We ran r²SCAN on tetragonal Ba2CuOsO6 (I4/mmm) and found that its bulk over shear modulus is 2.41, its longitudinal sound speed is 4.94 km/s, its transverse sound speed is 2.56 km/s, its mean sound speed is 2.86 km/s, its Debye temperature is 359 K and its minimum lattice thermal conductivity is 1.0 W/(m K).
When monoclinic zirconium triselenide (ZrSe3) (P2_1/m) is calculated with r2SCAN+rVV10, the bulk over shear modulus is 1.67, the longitudinal sound speed is 3.46 km/s, the transverse sound speed is 2.00 km/s, the mean sound speed is 2.22 km/s, the Debye temperature is 228 K and the minimum lattice thermal conductivity is 0.50 W/(m K).
We ran r²SCAN on orthorhombic TiV2P (Cmcm) (remark: metallic, and in good metals electrons carry most of the heat) and found that its bulk over shear modulus is 1.71, its longitudinal sound speed is 7.79 km/s, its transverse sound speed is 4.47 km/s, its mean sound speed is 4.96 km/s, its Debye temperature is 617 K and its minimum lattice thermal conductivity is 1.6 W/(m K).
We ran r2SCAN+rVV10 on orthorhombic C9H6O (P2_12_12_1) and found that its bulk over shear modulus is 2.53, its longitudinal sound speed is 3.84 km/s, its transverse sound speed is 1.95 km/s, its mean sound speed is 2.19 km/s, its Debye temperature is 303 K and its minimum lattice thermal conductivity is 0.93 W/(m K).
When orthorhombic Ba2SmInTe5 (Cmc2_1) is calculated with r2SCAN+rVV10, the bulk over shear modulus is 1.81, the longitudinal sound speed is 3.09 km/s, the transverse sound speed is 1.74 km/s, the mean sound speed is 1.94 km/s, the Debye temperature is 174 K and the minimum lattice thermal conductivity is 0.33 W/(m K).
We ran r2SCAN+rVV10 on rhombohedral NaH6TeO6F (R3) and found that its bulk over shear modulus is 1.95, its longitudinal sound speed is 4.62 km/s, its transverse sound speed is 2.55 km/s, its mean sound speed is 2.84 km/s, its Debye temperature is 406 K and its minimum lattice thermal conductivity is 1.2 W/(m K).
We ran r²SCAN on La2CuInSe5 (Pnma) and found that its bulk over shear modulus is 2.25, its longitudinal sound speed is 4.14 km/s, its transverse sound speed is 2.19 km/s, its mean sound speed is 2.44 km/s, its Debye temperature is 250 K and its minimum lattice thermal conductivity is 0.56 W/(m K).
We ran r²SCAN on HfNbSb (I4/mmm) (remark: metallic, and in good metals electrons carry most of the heat) and found that its bulk over shear modulus is 3.60, its longitudinal sound speed is 4.21 km/s, its transverse sound speed is 1.90 km/s, its mean sound speed is 2.14 km/s, its Debye temperature is 231 K and its minimum lattice thermal conductivity is 0.59 W/(m K).